Simulation summary

DFT-r2SCAN gives CaAsP2 (P-1) (temperature: 300) (remark: without scattering by electrons) a r2SCAN-BTE phonon thermal conductivity at 300 K, maximised over all directions of 5.17 W m⁻¹ K⁻¹, an isotope-pure κ_ph at T = 300 K, averaged over directions (BTE, r2SCAN) of 4.03 W m⁻¹ K⁻¹, a lattice thermal conductivity along the a axis at 300 K from the Boltzmann transport equation with r2SCAN of 4.22 W m⁻¹ K⁻¹, a r2SCAN lattice thermal conductivity κ_L in the b direction at 300 K from the phonon Boltzmann equation of 2.92 W m⁻¹ K⁻¹ and a c-axis lattice thermal conductivity at 300 K from the Boltzmann transport equation with r2SCAN of 5.10 W m⁻¹ K⁻¹.
DFT-r2SCAN gives Co2O3 (Pbcn) a r2SCAN-BTE phonon thermal conductivity at 300 K, maximised over all directions of 64.70 W m⁻¹ K⁻¹.
DFT-r2SCAN gives ilmenite-type LiAsO3 (R-3) a r2SCAN-BTE phonon thermal conductivity at 300 K, maximised over all directions of 28.57 W m⁻¹ K⁻¹ and a r2SCAN gain in phonon thermal conductivity at 300 K with all elements monoisotopic of 0.5 %.
r2SCAN+rVV10 predicts that SnS (Pnma, orthorhombic) has a r2SCAN-BTE phonon thermal conductivity at 300 K, maximised over all directions of 4.19 W m⁻¹ K⁻¹.